Co6Zn2CSe [No. 123] was studied in MACE-MPA-0 (machine-learned potential), where its lowest zone-center optical phonon frequency (negative if imaginary) equals -223.4 1/cm.
Cs2YAsSe [No. 187] (uniaxial strain ∥ [11-20]: +1.6%) was studied in PBEsol, where its lowest zone-center optical phonon frequency (negative if imaginary) equals -50.49 1/cm.
Within PBE, silicon (Si) [No. 12] (+1.6% isotropic strain within the (001) plane) is found to have a lowest zone-center optical phonon frequency (negative if imaginary) of 94.75 1/cm.
Within PET-OMAD-S (machine-learned potential), CaMg2Bi2 [No. 164] (-0.5% isotropic strain within the (0001) plane) is found to have a lowest zone-center optical phonon frequency (negative if imaginary) of 58.87 1/cm.
Within PBEsol, BaCaTi2O6 [P4/mmm] is found to have a lowest zone-center optical phonon frequency (negative if imaginary) of -143.6 1/cm.
CdZnS2 [No. 156] (-1.5% isotropic strain within the (0001) plane) was studied in r2SCAN, where its lowest zone-center optical phonon frequency (negative if imaginary) equals 28.24 1/cm, its direction-averaged optical dielectric constant equals 5.514 and its isotropically averaged refractive index n(λ → ∞) equals 2.348.
Within MACE-MPA-0 (machine-learned potential), ZrNb3O8 [Cmmm] is found to have a lowest zone-center optical phonon frequency (negative if imaginary) of 80.57 1/cm.
GaBP2 [No. 160] (uniaxial strain ∥ [0001]: +0.5%) was studied in MACE-MPA-0 (machine-learned potential), where its lowest zone-center optical phonon frequency (negative if imaginary) equals 118.9 1/cm.
Within PBE, InGaAlN3 [No. 156] (-1.5% isotropic strain within the (11-20) plane) is found to have a lowest zone-center optical phonon frequency (negative if imaginary) of 117.2 1/cm, a direction-averaged optical dielectric constant of 7.699 and an isotropically averaged refractive index n(λ → ∞) of 2.775.
MgZnO2 [No. 156] (at 2.5 gigapascals) was studied in PBEsol, where its lowest zone-center optical phonon frequency (negative if imaginary) equals 130.3 1/cm, its direction-averaged optical dielectric constant equals 3.777 and its isotropically averaged refractive index n(λ → ∞) equals 1.944.
Within PBEsol, AlBP2 [No. 156] is found to have a lowest zone-center optical phonon frequency (negative if imaginary) of 120.0 1/cm.
Within PBEsol, InAlPSb [R3m] (on the lattice of InAlAsSb) is found to have a lowest zone-center optical phonon frequency (negative if imaginary) of 54.07 1/cm.